Cs3Na3As2 [P3m1]
functional: r²SCAN
computed band gap: 0.2 eV